Compound & Space group & System & Theory & Remark & Surface formation energy [J/m2] \\
\hline
Al1 La2 O6 Sc1(110) slab & P2_1/c & - & DFT (r2SCAN) & - & 1.42 \\
Cr7 Gd1 N16(20-21) slab & P-6m2 & different surface termination & DFT (r2SCAN) & - & 0.87 \\
Gd1 Hg7 Li1 S8 Se8 Zn7(001) slab & Cm & - & r²SCAN+rVV10 & may be polar & 0.49 \\
Fe2 N4 O13(001) slab & C2 & - & r²SCAN+U+rVV10 & - & 0.18 \\
pre-perovskite PbTiO3(130) slab & - & - & DFT (r2SCAN) & - & 0.50 \\
α-TeO2 & P41212 & (112) surface & r²SCAN+rVV10 & - & 0.71 \\
half-Heusler ZrNiSn(100) slab & - & nonmagnetic calculation & DFT (r2SCAN) & - & 1.97 \\
O6 Sr2 Ta1 Y1(110) slab & P2_1/c & - & DFT (r2SCAN) & - & 1.21 \\
ordered In0.5Al0.5P(110) slab & I-42d & - & r²SCAN+rVV10 & - & 1.00 \\
As1 Si2 Te1 Ti2(001) slab & P4mm & - & DFT (r2SCAN) & - & 0.39 \\
F6 K3 Lu1(110) slab & Ia-3 & - & r²SCAN+rVV10 & - & 0.48 \\
Nb1 O5 Ta1(111) slab & Cc & - & r²SCAN+rVV10 & - & 1.13 \\